* RuCa₂H₆ (Fm-3m), Li_{Ca}, 1 in 8: PBEsol calculated max. energy gap near EF 2.354 eV, calculated electronic gap between occupied and empty levels 0.000 eV